Calculated properties

Within PBEsol on HSE06 geometries, substitutional Zr on the Al site in w-aluminum nitride (charge -1, spin 1, about C3v symmetry, nucleus: Al with 4 N at 1.89 to 1.92 Å, 4.58 Å from the atom with the most spin) is found to have a ²⁷Al quadrupolar coupling constant of 2.94 MHz and a Voronoi spin population of the atom of 0.015 electrons. Within r2SCAN on HSE06 geometries, a complex of substitutional La on the Al site and substitutional Hf on the Al site in corundum (alumina) (charge 0, spin 1/2, about C3 symmetry, nucleus: Al with 6 O at 1.84 to 2.01 Å, 3.57 Å from the atom with the most spin, mean of 3 alike) is found to have a ²⁷Al quadrupolar coupling constant of -3.77 MHz and a Voronoi spin population of the atom of 0.001 electrons.